compound  system  functional  remark  result
clean tungsten (110) surface  reaction [C4H10N]* + MoCl5 → Cl* + [C4H10N]MoCl4* at a full inhibitor layer of butylamine (bound by BuNH2 → C4H10N* + ½ H2; 6.1 per nm²), less one molecule per cell,, in-plane cell area 1.48 nm²  r²SCAN+rVV10  -  atoms-in-molecules (AIM) charge of the reacting W atom at the transition state 0.17 e; atoms-in-molecules (AIM) charge of the reacting N atom at the transition state -1.26 e; atoms-in-molecules (AIM) charge of the reacting Mo atom at the transition state 1.17 e; atoms-in-molecules (AIM) charge of the reacting Cl atom at the transition state -0.64 e
amorphous WO3 with 4.1 OH per nm² (a model of tungsten's native oxide)  reaction HfCp2Cl2 → Hf(C5H5)2Cl* + Cl* (HfCp2Cl2 = dichlorobis(cyclopentadienyl)hafnium), 1.46 nm² cell  r²SCAN+rVV10  one patch of a glass that a learned potential made  atoms-in-molecules (AIM) charge of the reacting W atom at the transition state 3.03 e; atoms-in-molecules (AIM) charge of the reacting O atom at the transition state -1.08 e; atoms-in-molecules (AIM) charge of the reacting Hf atom at the transition state 2.30 e; atoms-in-molecules (AIM) charge of the reacting Cl atom at the transition state -0.64 e
adsorbate-free Rh(111)  reaction WCl5 → WCl4* + Cl* (dissociative adsorption), in-plane supercell area 0.99 nm²  r²SCAN+rVV10  r2SCAN+rVV10's magnetism here may be an artefact  Bader partial charge of the reacting tungsten atom at the transition state 1.77 e; Bader partial charge of the reacting chlorine atom at the transition state -0.44 e